Simulation summary

Zn2GeSiP4 (space group I-4, no. 82)
functional: r2SCAN+rVV10
crystallographic density D_x: 3.84 g/cm3
formation energy with respect to competing phases: 0 meV atom⁻¹
crystal binding energy relative to isolated atoms: 3.64 eV atom⁻¹